Simulation summary

ωB97M-V//r2SCAN+rVV10 with a CCSD(T) cluster correction gives the ligand transfer F* + HBr → Br* + HF, which hands Br to a top Si atom (originally bonded to 3 O and 1 F) on (101) surface of α-cristobalite SiO2 with 4.9 F/nm² (1.63 nm² surface cell) (remark: r2SCAN+rVV10 missed its lab check on barriers) an activation energy E_a, referenced to the adsorbed state of 2.12 eV, a relative energy of the transition state, with the separated reactants as zero of 1.90 eV, a reverse barrier from the adsorbed products of 1.47 eV and an overall barrier including desorption (largest rise from any state to a later one) of 2.12 eV.